Simulation summary

Compound, Symmetry, System, Functional, Remark, Defect formation energy [eV]
C3 Cr2 La2, "C2/m, #12", "neutral N interstitial, 28-atom cell, from the pure elements", r2SCAN meta-GGA, -, -1.02
Cu1 Rh1 Ti1, "I4mm, #107", "neutral Ti vacancy, 27-atom cell, from the pure elements", MACE-MPA-0 (machine-learned potential), -, 3.21
CrCo3, P63/mmc, "neutral Co vacancy, 24-atom cell, Co-rich", r2SCAN meta-GGA, doubtful, -1.17
Ir1 Pt2 Zr1, "P4/mmm, #123", "neutral N interstitial, 32-atom cell, from the pure elements", HSE06 hybrid DFT, doubtful: it includes the strain energy of another functional's geometry, 2.10